Simulation summary

spinel ZnAl2S4, antisite S on the Zn sublattice | r²SCAN with HSE06 band edges | emission FWHM at 300 K for hole capture in charge state -1: 0.55 eV
Bi2O2Te0.125Se0.875 [I4/mmm], random alloy | r²SCAN | enthalpy of formation: -1.03 eV per atom
CuInSeS [I212121], neutral missing In atom, In-rich limit | r²SCAN | unrelaxed defect formation energy: 3.32 eV
PrYbSe3 (praseodymium ytterbium selenide) [Cmcm], (011) slab, terminated by Se over Se, Se and Pr2Yb2 | r²SCAN+rVV10 (remark: 4f moments left out) | sphere-integrated magnetisation of the outermost ytterbium atoms: 0.61 μB
NaNdTiO4 (sodium neodymium titanium oxide) [P4/nmm], missing O atom, crystallographic site 2c, frac. coords. [0.25, 0.25, 0.91] | r²SCAN with HSE06 band edges (remark: The perfect crystal gains by a distortion that a defect or a carrier set off in another calculation, so it is probably unstable at 0 K, and these numbers are for the undistorted form) | emission FWHM at 300 K for hole capture in charge state +1: 0.72 eV
monoclinic ZrO2 [P21/c], complex of a N dopant on an O site and a Si dopant on a Zr site | r²SCAN (remark: N_O–Si_Zr(+5) can rearrange into a lower defect; N_O–Si_Zr(+5) may not be converged) | pairing energy (energy cost of separating the pair) for (N_O–Si_Zr)^••••• from N_O^••••• + Si_Zr^×: 2.33 eV
chekhovichite (Bi2Te2O5(TeO3)2), F dopant on an O site, Wyckoff 4e, x = 0.06, y = 0.65, z = 0.34 | r²SCAN with HSE06 band edges | E(+/-) - E_VBM: 2.70 eV | E_CBM - E(+/-): 1.37 eV
AgC2N3(010) surface [Pnma], terminated by AgC2N3 over AgC2N3, from the bulk band edges | HSE | VBM depth below vacuum: 6.89 eV
Zn3SeS2 [Cc], antisite Se on the Zn sublattice, under growth conditions most conducive to the defect, on the 4a site at (0.02, 0.41, 0.01) | r²SCAN with HSE06 band edges | formation energy with the Fermi level at midgap: 2.23 eV
Ag3TaO4 (silver tantalum oxide) [C2/c], neutral missing Ta atom, Ta-rich limit | r²SCAN | formation energy E_f: 12.44 eV
CuIn3P2Te2 [P-4m2] | r²SCAN+rVV10 | enthalpy of formation: -0.33 eV per atom
GdTi2O5 (gadolinium titanium oxide) [Pbam], (100) slab, terminated by 2 O over Gd, from the bulk band edges | r²SCAN+U | conduction band minimum below the vacuum level: 2.65 eV
Hg3CdTe4 [P-43m], (210) surface, ending in half a plane of Hg over 2 Te | r²SCAN+rVV10 | mean of the two principal surface stresses (tension positive): 0.2 N/m
Ca3Ga2P4 (calcium gallium phosphide) [C2/c], (100) slab, terminated by Ga over P | r²SCAN | energy of the lowest unoccupied surface state below the CBM: 0.15 eV | mean of the two principal surface stresses (tension positive): 0.8 N/m
YAuSn intermetallic [P63mc], (10-10) slab, terminated by a half layer of Y over AuSn | r²SCAN | work function: 2.74 eV
Ti2ZnN (titanium zinc nitride) [P63/mmc], (10-11) slab, terminated by a half layer of N over Zn | r²SCAN | mean of the two principal surface stresses (tension positive): -0.1 N/m